When W at the Σ7 (321)[-111] symmetric tilt grain boundary in fcc Cu (1.05 solute atoms per nm²) is calculated with RPBE (remark: the same calculation in r2SCAN missed its lab check), the segregation energy from its most stable site in bulk Cu (negative if bound) (most stable site) is -0.34 eV.